Simulation summary

compound  symmetry  case  functional  remark  result
Ni2Al3  P-3m1, #164  Y replacing Ni  PBEsol on r²SCAN geometries  not checked against measurements  defect formation energy of dissolved Y, chemical potentials fixed by bulk Y and bulk Ni 3.20 eV
Zn4SeS3  P-43m  K on Zn's site, an ordered alloy  DD-RSH-CAM  a lower state may be missing; a charge may not be stable; this method missed its lab check  (+1/0) defect level above the top of the valence band 0.79 eV; (+1/0) defect level below the bottom of the conduction band 2.92 eV; (0/-1) defect level above the top of the valence band 0.85 eV; (0/-1) defect level below the bottom of the conduction band 2.86 eV
missing oxygen atom near the interface of o-HfO2(100) on a-SiO2  -  1.9 Å into the amorphous SiO2 from interface 1, total charge 0, reaction: Si-Si + H2 → Si-H + H-Si  HISS  one path at one site in one model; may include a change elsewhere in the stack; the products have a lower arrangement; not checked against measurements  activation energy for the reverse reaction, Ea,r 2.26 eV; reaction energy (negative = exothermic) 0.29 eV
one Ga atom on free-standing monolayer 1H-WSe2 with O in place of one Se of the upper face  -  -  RPBE on r²SCAN+rVV10 geometries  the same calculation in r2SCAN+rVV10 missed its lab check  binding energy at the most stable site, relative to the free atom (positive = bound) 0.48 eV; saddle-point energy for passing through, measured from the free-atom limit 3.46 eV; energy of the lowest-energy site referenced to the adatom on the pristine sheet -0.01 eV; energy at the through-sheet saddle point with respect to an adatom on the defect-free sheet 3.93 eV
NbAl3  I4/mmm, #139  Ti replacing Al, energetically preferred site among the inequivalent ones  r2SCAN  not checked against measurements  defect formation energy of dissolved Ti, chemical potentials fixed by bulk Ti and bulk Al 0.51 eV
vacant O site in amorphous In–Y oxide (In:Y = 5:1)  -  averaged over sites, EF = CBM, ½O2 reference  HISS  a learned potential made the glass; not checked against measurements; some of its traps are shallow in r2SCAN, and may ionise in a larger cell; at some sites another trap is over 1 eV lower  formation energy of the defect in the 0 charge state 4.08 eV
gas-phase proton-transfer reaction SiH2I2 + H2O2 → SiHI2OOH + H2  -  -  ωB97M-V//ωB97X-D3(BJ)  this method missed its lab check on activation energies  singlet TS enthalpy relative to isolated reactants (T = 298 K) 132.8 kJ/mol
substitutional copper on an tungsten site in a-W39Si23N38  -  averaged over sites  RPBE on r²SCAN geometries  not checked against measurements; a learned potential made the glass; some hops differ from the host atom's; only 2 sites gave a value; sites were chosen for an easy hop of the host's atom  binding energy to a neighboring W vacancy (positive = attractive) 0.51 eV; ΔEa vs W self-diffusion, vacancy hop (barrier difference − binding) -0.91 eV
pristine tungsten (110) substrate  -  N atom (bonded to 2 C and Hf; one of 2 alike) of intact adsorbed HfCp(NMe2)3, adsorbed at a surface density of 0.88 × 10¹⁴ per cm²  PBEsol ΔSCF on r²SCAN+rVV10 geometries  not checked against measurements; partly dissociated, with a bond stretched by over 18%  core-level N 1s binding-energy shift (relative to N bonded to 2 C and Hf in gaseous HfCp(NMe2)3, a mean over 3 such atoms, after adding the adsorbate-free surface's work function) -0.21 eV
amorphous InGaZnO_x (In/Ga/Zn molar ratio 3/2/1)  -  In atom (bonded to 6 O at 2.15 to 2.37 Å), no defects, quench #7  LAK on r²SCAN geometries  such values missed their lab check, which had only other elements; a learned potential made the glass  ¹¹⁵In quadrupolar coupling constant C_Q -67 MHz
H2O* on Rh(111) with C5H5 preadsorbed at 1.9 nm⁻²  -  lateral cell area: 1.57 nm²  r²SCAN+rVV10//rev-vdW-DF2  the same calculation in rev-vdW-DF2 missed its lab check on clean surfaces; the slab's lower magnetic state isn't used  surface binding energy of the adsorbate, Eb (negative if bound) -0.48 eV
reaction Hf(N(CH3)2)(NH3)(Cp)* → Hf(NH3)(Cp)* + N(CH3)2* on Hf/N-terminated HfN(100)  -  -  optB88-vdW//rev-vdW-DF2  the same calculation in rev-vdW-DF2 missed its lab check  activation barrier relative to the adsorbed reactant 1.04 eV